[r2SCAN] ScSi2 (C2/m): absorption of a small sphere in water (400 to 700 nm) = 14 μm²/μm³, absorption of a small sphere in water (700 to 1350 nm) = 4.7 μm²/μm³